DFT results

ScHf3N2 [P-3m1, #164] by DFT (r2SCAN) => unscreened plasma energy of free electrons 3.41 eV, least unscreened plasma energy over polarisations 3.19 eV, lowest plasmon 16.26 eV, sunlight absorbed by an opaque piece 53 %, daylight through a 10 nm film 35 %, width of hyperbolic range 0.00 eV
YZr5Zn6 [Immm, #71] by DFT (r2SCAN) => unscreened plasma energy of free electrons 2.63 eV, least unscreened plasma energy over polarisations 2.46 eV, lowest plasmon 14.85 eV, sunlight absorbed by an opaque piece 46 %, daylight through a 10 nm film 20 %, width of hyperbolic range 0.00 eV
Ni3Sn [Fm-3m, #225] by DFT (r2SCAN) => unscreened plasma energy of free electrons 5.98 eV, lowest plasmon 14.15 eV, plasmonic quality −ε1/ε2 at 633 nm 0.31, sunlight absorbed by an opaque piece 40 %, daylight through a 10 nm film 38 %, mean interband ε2 from 800 to 2500 nm 19
MnTaS4 [C2/m] by r2SCAN+rVV10 => unscreened plasma energy of free electrons 2.43 eV, least unscreened plasma energy over polarisations 1.18 eV, lowest plasmon 1.12 eV, width of clear window above plasmon 0.00 eV, sunlight absorbed by an opaque piece 63 %, daylight through a 10 nm film 38 %
Zr2CuGe4 [Cmcm, #63] by DFT (r2SCAN) => unscreened plasma energy of free electrons 3.53 eV, least unscreened plasma energy over polarisations 2.23 eV, lowest plasmon 17.85 eV, sunlight absorbed by an opaque piece 42 %, daylight through a 10 nm film 18 %, width of hyperbolic range 0.00 eV
WRh5Pt2 [I4/mmm, #139] by DFT (r2SCAN) => unscreened plasma energy of free electrons 5.35 eV, least unscreened plasma energy over polarisations 4.15 eV, plasmonic quality −ε1/ε2 at 633 nm 0.49, sunlight absorbed by an opaque piece 25 %, daylight through a 10 nm film 9 %, width of hyperbolic range 0.00 eV
Ca2Rh4AgSb3 [P-4m2] by DFT (r2SCAN) => unscreened plasma energy of free electrons 3.57 eV, least unscreened plasma energy over polarisations 3.39 eV, lowest plasmon 14.04 eV, plasmonic quality −ε1/ε2 at 633 nm 0.31, sunlight absorbed by an opaque piece 42 %, daylight through a 10 nm film 34 %
Pt4B [P4/nmm] by DFT (r2SCAN) => unscreened plasma energy of free electrons 6.35 eV, least unscreened plasma energy over polarisations 3.77 eV, plasmonic quality −ε1/ε2 at 633 nm 0.60, sunlight absorbed by an opaque piece 29 %, daylight through a 10 nm film 23 %, width of hyperbolic range 0.00 eV
Pd6AuAl2 [Fmmm] by DFT (r2SCAN) => unscreened plasma energy of free electrons 6.16 eV, least unscreened plasma energy over polarisations 5.97 eV, plasmonic quality −ε1/ε2 at 633 nm 0.53, sunlight absorbed by an opaque piece 34 %, daylight through a 10 nm film 31 %, width of hyperbolic range 0.00 eV
La7Co2Zn2 [Cmmm, #65] by DFT (r2SCAN) => unscreened plasma energy of free electrons 2.99 eV, least unscreened plasma energy over polarisations 2.77 eV, lowest plasmon 10.37 eV, plasmonic quality −ε1/ε2 at 633 nm 0.14, sunlight absorbed by an opaque piece 40 %, daylight through a 10 nm film 24 %
Mg2Pd2Al [C2/c] by DFT (r2SCAN) => unscreened plasma energy of free electrons 4.66 eV, least unscreened plasma energy over polarisations 3.61 eV, lowest plasmon 9.66 eV, plasmonic quality −ε1/ε2 at 633 nm 0.71, sunlight absorbed by an opaque piece 30 %, daylight through a 10 nm film 30 %
Mg5Au4Ga4 [I4/m] by DFT (r2SCAN) => unscreened plasma energy of free electrons 5.88 eV, least unscreened plasma energy over polarisations 5.43 eV, lowest plasmon 11.58 eV, plasmonic quality −ε1/ε2 at 633 nm 1.1, sunlight absorbed by an opaque piece 20 %, daylight through a 10 nm film 17 %